DFT results

crystal; space group; case; functional; remark; result
hexagonal Au2Ga2In; P6_3/mmc, No. 194; -; PBEsol + Boltzmann transport; the same calculation in r2SCAN missed its lab check; "phonon-limited resistivity at 373 K (along a) 12.9 μΩ cm; phonon-limited resistivity at 373 K (along c) 28.1 μΩ cm; phonon-limited resistivity at 373 K (averaged over directions) 15.7 μΩ cm"
ruthenium; -; -; r2SCAN + spin-orbit coupling + Boltzmann transport; -; "phonon-limited resistivity at 373 K (along a) 9.40 μΩ cm; phonon-limited resistivity at 373 K (along c) 7.18 μΩ cm; phonon-limited resistivity at 373 K (averaged over directions) 8.52 μΩ cm"
hexagonal B3Ru2; P6_3/mmc, No. 194; -; PBEsol + Boltzmann transport; the same calculation in r2SCAN missed its lab check; "phonon-limited resistivity at 373 K (along a) 5.95 μΩ cm; phonon-limited resistivity at 373 K (along c) 11.4 μΩ cm; phonon-limited resistivity at 373 K (averaged over directions) 7.08 μΩ cm"
tetragonal Cu2ScSi2; I4/mmm, No. 139; -; r2SCAN + Boltzmann transport; this method missed its lab check; "phonon-limited resistivity at 373 K (along a) 12.2 μΩ cm; phonon-limited resistivity at 373 K (along c) 13.8 μΩ cm; phonon-limited resistivity at 373 K (averaged over directions) 12.7 μΩ cm"
CrB-type AlHf; -; -; r2SCAN + Boltzmann transport; this method missed its lab check; "phonon-limited resistivity at 373 K (along a) 18.8 μΩ cm; phonon-limited resistivity at 373 K (along b) 52.2 μΩ cm; phonon-limited resistivity at 373 K (along c) 44.7 μΩ cm; phonon-limited resistivity at 373 K (averaged over directions) 31.6 μΩ cm"
Al4Ca; I4/mmm; -; PBEsol + Boltzmann transport; the same calculation in r2SCAN missed its lab check; "phonon-limited resistivity at 373 K (along a) 23.4 μΩ cm; phonon-limited resistivity at 373 K (along c) 49.6 μΩ cm; phonon-limited resistivity at 373 K (averaged over directions) 28.4 μΩ cm"
α-ThSi2-type lanthanum disilicide; -; -; PBEsol + Boltzmann transport; the same calculation in r2SCAN missed its lab check; "phonon-limited resistivity at 373 K (along a) 26.8 μΩ cm; phonon-limited resistivity at 373 K (along c) 24.9 μΩ cm; phonon-limited resistivity at 373 K (averaged over directions) 26.1 μΩ cm"
hexagonal niobium disilicide; -; -; RPBE + Boltzmann transport; the same calculation in r2SCAN missed its lab check; "phonon-limited resistivity at 373 K (along a) 58.5 μΩ cm; phonon-limited resistivity at 373 K (along c) 32.3 μΩ cm; phonon-limited resistivity at 373 K (averaged over directions) 46.1 μΩ cm"
D022 Al3Hf; I4/mmm, No. 139; D0₂₂ phase; r2SCAN + Boltzmann transport; this method missed its lab check; "phonon-limited resistivity at 373 K (along a) 12.0 μΩ cm; phonon-limited resistivity at 373 K (along c) 13.0 μΩ cm; phonon-limited resistivity at 373 K (averaged over directions) 12.3 μΩ cm"
alpha-BiLi; -; -; r2SCAN + Boltzmann transport; this method missed its lab check; "phonon-limited resistivity at 373 K (along a) 12.2 μΩ cm; phonon-limited resistivity at 373 K (along c) 31.3 μΩ cm; phonon-limited resistivity at 373 K (averaged over directions) 15.3 μΩ cm"
tetragonal B2Mo3; P4/mbm, No. 127; -; r2SCAN + spin-orbit coupling + Boltzmann transport; the same calculation in r2SCAN missed its lab check; "phonon-limited resistivity at 373 K (along a) 25.5 μΩ cm; phonon-limited resistivity at 373 K (along c) 37.4 μΩ cm; phonon-limited resistivity at 373 K (averaged over directions) 28.6 μΩ cm"
rhombohedral Mg2Ni3P; R-3m, No. 166; -; PBEsol + Boltzmann transport; the same calculation in r2SCAN missed its lab check; "phonon-limited resistivity at 373 K (along a) 32.2 μΩ cm; phonon-limited resistivity at 373 K (along c) 11.5 μΩ cm; phonon-limited resistivity at 373 K (averaged over directions) 20.1 μΩ cm"
rhombohedral Al5Mo; R-3c, No. 167; -; RPBE + Boltzmann transport; the same calculation in r2SCAN missed its lab check; "phonon-limited resistivity at 373 K (along a) 28.7 μΩ cm; phonon-limited resistivity at 373 K (along c) 28.6 μΩ cm; phonon-limited resistivity at 373 K (averaged over directions) 28.7 μΩ cm"
Al2CuMg; Cmcm; -; r2SCAN + Boltzmann transport; this method missed its lab check; "phonon-limited resistivity at 373 K (along a) 7.37 μΩ cm; phonon-limited resistivity at 373 K (along b) 11.7 μΩ cm; phonon-limited resistivity at 373 K (along c) 6.75 μΩ cm; phonon-limited resistivity at 373 K (averaged over directions) 8.12 μΩ cm"
NiAs-type NiBi; P63/mmc; -; PBEsol + Boltzmann transport; the same calculation in r2SCAN missed its lab check; "phonon-limited resistivity at 373 K (along a) 10.7 μΩ cm; phonon-limited resistivity at 373 K (along c) 15.5 μΩ cm; phonon-limited resistivity at 373 K (averaged over directions) 12.0 μΩ cm"
CdCu2 Laves phase; P6_3/mmc, No. 194; -; r2SCAN + Boltzmann transport; this method missed its lab check; "phonon-limited resistivity at 373 K (along a) 8.05 μΩ cm; phonon-limited resistivity at 373 K (along c) 10.5 μΩ cm; phonon-limited resistivity at 373 K (averaged over directions) 8.73 μΩ cm"
Zr2Si; I4/mcm; -; r2SCAN + Boltzmann transport; this method missed its lab check; "phonon-limited resistivity at 373 K (along a) 40.2 μΩ cm; phonon-limited resistivity at 373 K (along c) 15.4 μΩ cm; phonon-limited resistivity at 373 K (averaged over directions) 26.1 μΩ cm"
Mg2Rh; I4/mmm; -; r2SCAN + spin-orbit coupling + Boltzmann transport; the same calculation in r2SCAN missed its lab check; "phonon-limited resistivity at 373 K (along a) 8.94 μΩ cm; phonon-limited resistivity at 373 K (along c) 6.35 μΩ cm; phonon-limited resistivity at 373 K (averaged over directions) 7.87 μΩ cm"
tetragonal AlZr2; I4/mcm, No. 140; -; r2SCAN + spin-orbit coupling + Boltzmann transport; "the same calculation in r2SCAN missed its lab check; the mean free path is too short for Boltzmann transport to be reliable"; "phonon-limited resistivity at 373 K (along a) 67.4 μΩ cm; phonon-limited resistivity at 373 K (along c) 41.5 μΩ cm; phonon-limited resistivity at 373 K (averaged over directions) 55.8 μΩ cm"
C54 titanium digermanide; Fddd, No. 70; a shortest, b intermediate, c longest; PBEsol + Boltzmann transport; the same calculation in r2SCAN missed its lab check; "phonon-limited resistivity at 373 K (along a) 15.9 μΩ cm; phonon-limited resistivity at 373 K (along b) 18.6 μΩ cm; phonon-limited resistivity at 373 K (along c) 16.9 μΩ cm; phonon-limited resistivity at 373 K (averaged over directions) 17.1 μΩ cm"
tetragonal MgRu2Sc3; P4/mmm, No. 123; -; r2SCAN + spin-orbit coupling + Boltzmann transport; the same calculation in r2SCAN missed its lab check; "phonon-limited resistivity at 373 K (along a) 17.1 μΩ cm; phonon-limited resistivity at 373 K (along c) 14.0 μΩ cm; phonon-limited resistivity at 373 K (averaged over directions) 15.9 μΩ cm"
α-Al3Y; -; -; RPBE + Boltzmann transport; the same calculation in r2SCAN missed its lab check; "phonon-limited resistivity at 373 K (along a) 33.8 μΩ cm; phonon-limited resistivity at 373 K (along c) 14.2 μΩ cm; phonon-limited resistivity at 373 K (averaged over directions) 23.2 μΩ cm"
tetragonal Rh2Si2Y; I4/mmm, No. 139; -; RPBE + Boltzmann transport; the same calculation in r2SCAN missed its lab check; "phonon-limited resistivity at 373 K (along a) 35.3 μΩ cm; phonon-limited resistivity at 373 K (along c) 17.0 μΩ cm; phonon-limited resistivity at 373 K (averaged over directions) 26.0 μΩ cm"
D022-Ga3Ti; -; -; PBEsol + Boltzmann transport; the same calculation in r2SCAN missed its lab check; "phonon-limited resistivity at 373 K (along a) 14.4 μΩ cm; phonon-limited resistivity at 373 K (along c) 16.1 μΩ cm; phonon-limited resistivity at 373 K (averaged over directions) 14.9 μΩ cm"
tetragonal RhTi2; I4/mmm, No. 139; -; RPBE + Boltzmann transport; the same calculation in r2SCAN missed its lab check; "phonon-limited resistivity at 373 K (along a) 12.7 μΩ cm; phonon-limited resistivity at 373 K (along c) 23.2 μΩ cm; phonon-limited resistivity at 373 K (averaged over directions) 14.9 μΩ cm"
hexagonal PbPt; P6_3/mmc, No. 194; -; r2SCAN + spin-orbit coupling + Boltzmann transport; the same calculation in r2SCAN missed its lab check; "phonon-limited resistivity at 373 K (along a) 21.5 μΩ cm; phonon-limited resistivity at 373 K (along c) 46.5 μΩ cm; phonon-limited resistivity at 373 K (averaged over directions) 26.2 μΩ cm"
hcp Ca; P63/mmc; -; PBEsol + Boltzmann transport; -; "phonon-limited resistivity at 373 K (along a) 11.5 μΩ cm; phonon-limited resistivity at 373 K (along c) 9.50 μΩ cm; phonon-limited resistivity at 373 K (averaged over directions) 10.8 μΩ cm"
NiAs-type IrSn; P6_3/mmc, No. 194; -; RPBE + Boltzmann transport; the same calculation in r2SCAN missed its lab check; "phonon-limited resistivity at 373 K (along a) 10.9 μΩ cm; phonon-limited resistivity at 373 K (along c) 23.7 μΩ cm; phonon-limited resistivity at 373 K (averaged over directions) 13.3 μΩ cm"
hcp osmium; -; -; r2SCAN + Boltzmann transport; -; "phonon-limited resistivity at 373 K (along a) 10.9 μΩ cm; phonon-limited resistivity at 373 K (along c) 7.28 μΩ cm; phonon-limited resistivity at 373 K (averaged over directions) 9.34 μΩ cm"
L10 InMg; -; -; RPBE + Boltzmann transport; the same calculation in r2SCAN missed its lab check; "phonon-limited resistivity at 373 K (along a) 7.26 μΩ cm; phonon-limited resistivity at 373 K (along c) 9.08 μΩ cm; phonon-limited resistivity at 373 K (averaged over directions) 7.78 μΩ cm"
tetragonal tin monophosphide; I4mm, No. 107; -; PBEsol + Boltzmann transport; the same calculation in r2SCAN missed its lab check; "phonon-limited resistivity at 373 K (along a) 7.16 μΩ cm; phonon-limited resistivity at 373 K (along c) 36.2 μΩ cm; phonon-limited resistivity at 373 K (averaged over directions) 9.78 μΩ cm"
tetragonal Al2CaZn2; I4/mmm, No. 139; -; PBEsol + Boltzmann transport; the same calculation in r2SCAN missed its lab check; "phonon-limited resistivity at 373 K (along a) 9.81 μΩ cm; phonon-limited resistivity at 373 K (along c) 13.0 μΩ cm; phonon-limited resistivity at 373 K (averaged over directions) 10.7 μΩ cm"